{"compound": "Lu3V7SbSiO24", "space_group": "P1, no. 1", "method": "HSE06", "ΔH_f [eV per atom]": -2.67}
{"compound": "YAlSiTe", "space_group": "P-3m1", "method": "r2SCAN+rVV10", "ΔH_f [eV per atom]": -0.77}
{"compound": "Zr2SnN", "space_group": "P63/mmc, no. 194", "method": "r2SCAN", "ΔH_f [eV per atom]": -1.22}
{"compound": "YAgO2", "space_group": "P63/mmc", "method": "r2SCAN", "ΔH_f [eV per atom]": -2.48}
{"compound": "Mg3Nb2O8", "space_group": "Cmce, no. 64", "method": "r2SCAN", "ΔH_f [eV per atom]": -2.95}
{"compound": "Ag15InGaP15N32", "space_group": "I-4, no. 82", "method": "r2SCANh", "ΔH_f [eV per atom]": -0.18}
{"compound": "Gd3AlO", "space_group": "Pm-3m, no. 221", "method": "r2SCAN", "ΔH_f [eV per atom]": -1.43}
{"compound": "Na2LiBiO4", "space_group": "P2/c", "method": "r2SCAN+rVV10", "ΔH_f [eV per atom]": -1.60}